Simulation summary

1. α-cristobalite SiO₂(101) surface with a coverage of 4.9 Cl/nm², etch step (*O)3SiCl + HCl(g) + H2O(g) → (*O)2SiCl2 + *OH + H2O(g) (HCl breaking the Si-O back bond, with H2O as the proton's relay), 1.63 nm² cell: HSE06-D3(BJ)//r²SCAN+rVV10 (remark: not checked against measurements) total binding energy of the two coadsorbed reactants relative to the free molecules and surface (negative if bound) -0.61 eV, ΔE (separated reactants → separated products) 1.25 eV, rxn energy (sep. reactants → sep. products, best site found) 0.25 eV, reaction energy from separated reactants to adsorbed products 0.86 eV
2. SiO₂/4H-SiC (polar faces), C atom (bonded to 3 Si at 1.77 to 1.78 Å; 2.1 Å from the defect's centre; 5.9 Å into the 4H-SiC from the interface at the C face (000-1) of 4H-SiC) at a Si vacancy (charge -3; spin moment 1 μB; 3.8 Å into the 4H-SiC from the interface at the C face (000-1) of 4H-SiC) in a stack: HSE06 ΔSCF (remark: atoms' shifts narrowly missed their lab check; one small model of the interface; the mean of any spin-split line) change in the same atom's C 1s binding energy on introducing the defect -3.14 eV
3. β-Ga₂O₃ (C2/m), complex formed by a lithium-for-gallium substitution and a silicon-for-gallium substitution (Li_Ga–Si_Ga), charge 0, at a 4-fold site of Ga, C1 symmetry: DFT-r2SCAN average distance between the defect Si atom and 2 neighboring O atoms 1.631 Å, total spin magnetic moment 1 Bohr magnetons
4. gaseous VEt4⁺, rearranged, cation of: tetraethylvanadium: ωB97M-V//ωB97X-D3(BJ) ground-state spin multiplicity (2S + 1) 3
5. tetragonal BaTiO₃, interstitial palladium atom (Pdᵢ): DD-RSH-CAM (remark: the perfect host is probably unstable at 0 K; a lower state may be missing; this method missed its lab check on levels) E_ZPL (hole capture, initial charge +1) 3.40 eV, structural relaxation energy after a defect of charge +1 captures a hole 1.42 eV, ⟨ħω⟩ (h⁺ capture, initial q = +1) 65 meV, lower bound on the Huang–Rhys factor S for hole capture in charge state +1 21.9, classical nonradiative hole-trapping barrier (defect charge +1 before capture) 0.69 eV, photoluminescence peak energy for radiative recombination of a valence-band hole with the defect in charge state +1 1.98 eV
6. HCOOH + F → HCOO + HF reaction with all species adsorbed on Ir(100): harmonic transition-state theory on r²SCAN+rVV10//rev-vdW-DF2 (remark: the same calculation in rev-vdW-DF2 missed its lab check on barriers; a lower minimum lies just before the saddle) log10 of the forward rate constant in site⁻¹ s⁻¹ at 200 °C and unit coverages 13.0, log10 of the forward rate constant in site⁻¹ s⁻¹ at 300 °C and unit coverages 12.7, log10 of the forward rate constant in site⁻¹ s⁻¹ at 400 °C and unit coverages 12.4
7. HI* → H* + I* on PF₃-precovered Rh(111) (3.0 PF₃/nm²), 1.01 nm² cell: harmonic transition-state theory on optB88-vdW//rev-vdW-DF2 (remark: the same calculation in rev-vdW-DF2 missed its lab check on clean surfaces' barriers; any barrier to entering the layer is left out; the saddle is mainly another motion than the bond's breaking) log10 of the reactive sticking probability at 300 °C, assuming no blocking by the layer 0.0
8. amorphous mixed oxide of indium, gallium and zinc in the atomic proportions 4:2:3, O atom (bonded to 2 In, 1 Ga and 1 Zn; 2.73 Å from the defect) at an O vacancy holding one H (charge -1; as H on metal; the missing O was bonded to 1 In, 1 Ga and 2 Zn; nearest metals Ga at 1.7 Å, Zn at 1.9 Å, Zn at 1.9 Å, In at 2.6 Å and Ga at 3.2 Å): HSE06 on r²SCAN geometries (remark: such values missed their lab check; a learned potential made the glass; metals trap two of the electrons, and in HSE06 such forms are almost never as stable as charge +1; the sign means little, as η is near 1) electric quadrupole coupling constant C_Q of the O-17 nucleus 2.84 MHz
9. amorphous mixed oxide of indium, gallium and zinc in the atomic proportions 3:1:2, O atom (bonded to 2 In, 1 Ga and 1 Zn; 3.04 Å from the defect) at interstitial H (charge -1; as H on metal; nearest metals Zn at 1.7 Å, In at 1.8 Å, In at 2.8 Å, In at 2.8 Å and Ga at 3.4 Å): DFT-r2SCAN (remark: not checked against measurements; a learned potential made the glass; usually not the lowest form at this charge; without the cell's charged background, about 0.2 eV higher per unit of positive charge; with the core hole its sign may differ) initial-state ΔBE(O 1s) vs. the O mean in the defect-free film -0.39 eV, defect-induced initial-state shift in the O 1s binding energy of the same atom -0.17 eV
10. decomposition of Al(CH₃)F* to AlF* + CH₃* on D0₂₃-structured (I4/mmm) ZrAl₃(110) with Al termination: RPBE//rev-vdW-DF2 (remark: this method puts whole depositions too far uphill) reaction energy with each species adsorbed separately 0.49 eV
11. ZnO, phosphorus-for-oxygen substitution (P_O), net spin 1 μB at charge 0 and 0 μB at charge -1: DFT-HSE06 (remark: such values missed their lab check) spectral width of the emission at T = 0 K (h⁺ capture, initial q = -1) 0.36 eV
12. second intermediate in the aqueous cleavage of the Si-O bond of Si-OH at a corner of the cube Si8O12, whose other corners bear H (a cluster model of SiO2) by HF2⁻, 3 further explicit waters, etchant at 1 mol/L, associative path; at this point: adduct: B3LYP-D4/C-PCM d(Si–O) for the bond to the leaving group 1.893 Å, new-bond length d(Si–F) 1.634 Å, ∠(new bond, bond to LG) 83 deg
13. zinc-blende InP (F-43m), interstitial In, net spin 1 μB at charge +2 and 0 μB at charge +1: DFT-HSE06 (remark: such values missed their lab check) relaxation energy in charge state +2, from the equilibrium geometry of charge state +1 0.21 eV, S (q = +2, from the q = +1 geometry) 8.4, accepting-mode phonon energy ħΩ for charge state +2, along the +2/+1 configuration coordinate 23 meV, relaxation energy in charge state +1, from the equilibrium geometry of charge state +2 0.18 eV, S (q = +1, from the q = +2 geometry) 7.5, accepting-mode phonon energy ħΩ for charge state +1, along the +2/+1 configuration coordinate 23 meV
14. CpRu(CO)2(C2H5)(ads) → CpRu(CO)2(CHCH3)(ads) + H(ads) on Ru(0001) at a NH precoverage of 7.5 nm⁻², 1.59 nm² cell: r²SCAN+rVV10//rev-vdW-DF2 (remark: the same calculation in rev-vdW-DF2 missed its lab check on clean surfaces' barriers; the layer has a lower arrangement that the search missed; only an estimate, as no saddle converged) activation energy from the adsorbed reactant 0.59 eV, transition-state energy relative to the gas-phase reactant -1.94 eV, ΔEa,app (covered − clean), with gas-phase reference states 1.12 eV
15. Al(Me-amd)Cl adsorbed on Al/Cu-terminated η2-CuAl(001) (axes b < c < a), Me-amd: N,N'-dimethylacetamidinate: optB88-vdW//rev-vdW-DF2 (remark: the same calculation in rev-vdW-DF2 missed its lab check) energy of formation from Al(s), CH₄(g), NH₃(g), HCl(g) and H₂(g) -0.33 eV
16. N-on-O substitutional defect near the amorphous HfO₂/amorphous In₃GaZn₂O₈ heterointerface, 6.4 Å into the amorphous In3GaZn2O8 from interface 1, at a site bonded to 1 Ga + 2 In + 1 Zn: HISS (remark: one site in one model; includes a wider rearrangement of the stack; the same calculation in HSE06 missed its lab check) U_eff (q = +2) 1.47 eV, U_eff (q = +1) -1.13 eV, U_eff (q = 0) 0.48 eV
17. Mo(CO)₆ on the bare titanium (0001) surface, coverage 0.84 per nm², intact: r²SCAN+rVV10 (remark: may include a change of the slab's magnetic state; the slab's magnetism is unchecked; the slab's magnetism is probably much exaggerated; at best metastable, as a reacted form is lower in r2SCAN+rVV10) adsorbate-induced work-function shift, Δφ 0.79 eV, magnitude of the net Hirshfeld spin moment on the adsorbate 0.03 Bohr magnetons
18. α-Al2O3 (R-3c), Si on Al's site next to interstitial H, net spin 1 μB at charge -1 and 0 μB at charge -2, in a metastable form at charge -1: HSE06 + one-dimensional multiphonon theory (remark: it has rearranged away from the named sites; such values missed their lab check badly, and real capture can be far faster) electron capture cross-section σn at 300 K via direct multiphonon emission, defect charge q = -1 before capture 5.4e-16 cm², electron capture cross-section σn at 150 K via direct multiphonon emission, defect charge q = -1 before capture 1.5e-16 cm², electron capture cross-section σn at 450 K via direct multiphonon emission, defect charge q = -1 before capture 9.3e-16 cm², direct multiphonon rate coefficient for electron capture at T = 300 K into the defect with initial charge q = -1 1e-08 cm³/s, local Arrhenius activation energy of the electron-capture cross-section σn at about 300 K, trap charge -1 before capture 0.04 eV
19. a-InZnO (In:Zn = 1:1), O atom (bonded to 4 In; 2.97 Å from the defect) at interstitial H (charge -1; as a hydroxyl; nearest metals Zn at 2.3 Å, Zn at 2.5 Å, In at 2.8 Å, Zn at 3.3 Å and In at 3.3 Å): HSE06 on r²SCAN geometries (remark: such values missed their lab check; a learned potential made the glass; it may ionize in a larger cell; metals trap two of the electrons, and in HSE06 such forms are almost never as stable as charge +1) electric quadrupole coupling constant C_Q of the O-17 nucleus -3.32 MHz
20. Co(CO)2 adsorbed on Al/Co-terminated CoAl(110) precovered with 5.5 AlCl per nm², 0.91 nm² cell: r²SCAN+rVV10//rev-vdW-DF2 (remark: the same calculation in rev-vdW-DF2 missed its lab check on clean surfaces; the layer rearranges into a higher form than its reference, and a lower one may exist; the slab's lower magnetic state isn't used) formation energy referenced to solid Co and gas-phase CH₄, H₂O and H₂ 2.67 eV
21. near-interface arsenic dangling bond (backed by two gallium atoms and one aluminum atom) in a stack of Al₂O₃ on arsenic-terminated GaAs(001), 1.0 Å into the GaAs from interface 2, the lower As-terminated (001) face of GaAs against Al2O3, total charge 0, reaction: As-H + H′2 → As-H′ + HH′: HISS (remark: one path at one site in one model; not checked against measurements) energy of reaction (final minus initial state) -0.19 eV
22. rutile SnO2 (P42/mnm), Al on Sn's site next to Al on Sn's site, charge 0, spin 1, about C1 symmetry, nucleus: O with 2 Al at 2.12 to 2.17 Å and 1 Sn at 2.21 Å, with the most spin: r²SCAN on HSE06 geometries electric quadrupole interaction constant eQV_zz/h of O-17 -12.3 MHz, N↑ − N↓ in the atom's Voronoi cell 0.842 electrons
23. interstitial O in amorphous In-Zn oxide (In:Zn = 2:1), at a site where it rests at charge 0 as a peroxide ion, with O bonded to In at 2.21 Å, In at 2.37 Å, and O bonded to In at 2.18 Å, In at 2.18 Å: DFT-r2SCAN (remark: a learned potential made the glass; not checked against measurements, and a related check on crystals missed; a single hole may be bound too weakly; one site in one model; includes a lasting rearrangement of the glass) (0/-1) defect level below the bottom of the conduction band 0.07 eV, (-1/-2) defect level below the bottom of the conduction band 0.77 eV, acceptor ionization energy (0/-1) 0.84 eV, (-1/-2) defect level above the top of the valence band 0.14 eV
24. GaN, complex formed by a calcium-for-gallium substitution and a manganese-for-gallium substitution (Ca_Ga–Mn_Ga), charge -1, spin 2, about Cs symmetry, nucleus: Ga with 4 N at 1.94 to 1.95 Å, 3.12 Å from the atom with the most spin, mean of 2 alike: DFT-HSE06 (remark: the isotropic part lacks core polarization) A_iso(⁶⁹Ga) 9.04 MHz, Ga-69 dipolar hyperfine constant A_dip (A∥ = A_iso + 2A_dip) 0.70 MHz